DFT results

Q: What does LAK on r2SCAN geometries give for an O atom (neighbours Ga at 1.86 Å (which has 3 O), Zn at 2.01 Å (4 O), In at 2.22 Å (5 O); 3.04 Å from the defect) at an O vacancy (charge +1; the missing O was bonded to 2 In and 1 Ga; nearest metals Ga at 1.8 Å, In at 2.3 Å, In at 2.6 Å, Zn at 2.7 Å and Ga at 3.1 Å) in low-density amorphous InGaZnO₄ (4.75 g/cm³) (remark: not checked against measurements; a learned potential made the glass; this form is never the stable one in HSE06)?
A: The ¹⁷O isotropic hyperfine coupling constant is -42.4 MHz, the smallest-magnitude principal component of the oxygen-17 hyperfine interaction is -30.6 MHz, the principal ¹⁷O hyperfine coupling constant of intermediate magnitude is -31.0 MHz and the principal ¹⁷O HFCC (largest in magnitude) is -65.6 MHz.